DFT results

* trigonal CaTlO₆I (P312, #149): RS-DDH+SOC calculated E_g^dir 4.316 eV
* orthorhombic Cd₂Ag₃ (Immm, #71), uniaxial [001] strain of -4.5%: optB88-vdW mean atomic volume 19 A^3/atom